Computed values

formula  space group  system  functional  remark  result
MnSe  R-3m  at 4 GPa  DFT (PBE)  -  highest Gamma-point phonon wavenumber of the calculated cell 179.9 cm^-1; maximum local spin moment 4.079 μB
Fe  I4/mmm  -1.2% uniaxial strain along [001]  MACE-MPA-0 (machine-learned potential)  -  highest Gamma-point phonon wavenumber of the calculated cell 130.5 cm^-1
AgLiO  Cmme  -  DFT (PBEsol)  -  highest Gamma-point phonon wavenumber of the calculated cell 762.8 cm^-1
zirconium orthosilicate  F-43m  -  DFT (PBE)  -  highest Gamma-point phonon wavenumber of the calculated cell 1098 cm^-1
LiNbSe3  C2/c  -  PET-MAD-S 1.6 (machine-learned potential)  -  highest Gamma-point phonon wavenumber of the calculated cell 314.3 cm^-1; E − E(C2/m ordering) 47.66 meV atom⁻¹
sodium cobalt oxide  C2/m  on the lattice of NaFeO2  DFT (PBE)  -  highest Gamma-point phonon wavenumber of the calculated cell 496.9 cm^-1
germanium(II) oxide  P4/nmm  -  r2SCAN+rVV10  -  highest Gamma-point phonon wavenumber of the calculated cell 518.3 cm^-1
GePdO2  Imma  -  MACE-MPA-0 (machine-learned potential)  doubtful: it relaxed to a cell whose proportions differ from the given one's by over 8%  highest Gamma-point phonon wavenumber of the calculated cell 584.0 cm^-1
TiNbVN3  C2/c  -  MACE-MPA-0 (machine-learned potential)  -  highest Gamma-point phonon wavenumber of the calculated cell 570.7 cm^-1; E − E(Imm2 ordering) -0.020 meV atom⁻¹
Hg2Sb2Te5  P3m1  P3m1 order with 29% unlike pairs  PET-MAD-S 1.6 (machine-learned potential)  -  highest Gamma-point phonon wavenumber of the calculated cell 156.8 cm^-1; total energy minus that of the P-3m1 configuration in which 29% of pairs are unlike 34.90 meV atom⁻¹
scrutinyite-type stannic oxide  -  -  r2SCAN meta-GGA  -  highest Gamma-point phonon wavenumber of the calculated cell 743.6 cm^-1
beta-cobalt  -  -  EAM (force field)  -  highest Gamma-point phonon wavenumber of the calculated cell 315.6 cm^-1